Computed values

InGe (space group No. 194)
functional: vdW-DF-cx
near-Fermi-level density of states (DOS, window half-width ≈ 0.2 eV): 0.469 states/eV per atom

In3GaO6 (space group No. 146), (0001)-plane biaxial strain: -1%
functional: PBEsol
atomic volume: 11.8 Å³/atom

HfWO5 (space group No. 31)
functional: PBE
calculated band gap: 0.96 eV

HfSn3S6Se2 (space group No. 8)
functional: PBEsol
directionally averaged hole effective mass (harmonic mean): 0.741 m_0

Y2GeSiO7 (space group No. 8), (001)-plane biaxial strain: +2%
functional: WC
remark: doubtful
directionally averaged hole effective mass (harmonic mean): 2.342 m_0

SrC2N2Se2 (space group No. 15), -2.4% [001] uniaxial strain
functional: PBE+D3(BJ)
remark: doubtful
effective mass of electrons: 1.65 m_0

Zn4VN4 (space group No. 215), under 5 GPa pressure
functional: PBEsol
near-Fermi-level density of states (DOS, window half-width ≈ 0.2 eV): 0.357 states/eV per atom
spin polarisation near the Fermi level: 71.89 %
maximum local spin moment: 0.851 Bohr magnetons

YFe2 (space group Fd-3m)
functional: RPBE
net magnetization: 0.98 μ_B/atom
observed: saturation moment per atom 0.97 μB